Calculated properties

According to r2SCANh, BiScO₄ (I4₁md, #109) has a computed least direct gap of 1.28 eV, a computed band gap with spin-orbit coupling of 1.31 eV, a density of 6.87 g/cm³ and an energy above competing phases of 45 meV/atom.
At the DFT (r2SCAN) level, CdSe2O5 (C2/c) shows a magnetic moment of 0.0 μB per atom.
According to PBEsol, with independent particles, Pd₄Au₃ (Immm, #71) (gap: HSE06, wavelength: 365, period: 100, width: 30, height: 150) has a film's refractive index n at 365 nm of 1.69 and a film's extinction coefficient k at 365 nm of 2.61.
At the AMSET without the carriers' screening of phonons (r2SCAN's bands fitted to HSE06's, with spin-orbit coupling) level, Cu2In2Te3S (C2) shows a share of polar phonons in the pure crystal's scattering of holes at 600 K of 94 %, a ratio of the best axis's peak power factor with holes at 600 K by AMSET to the worst axis's at that doping of 1.3, a peak power factor with holes at 600 K by AMSET along the best axis of 25.5 μW/(cm K²), a conductivity with 10¹⁹ holes per cm³ at 600 K by AMSET of 70 S/cm and a mobility with 10¹⁹ holes per cm³ at 600 K by AMSET of 44 cm²/(V s).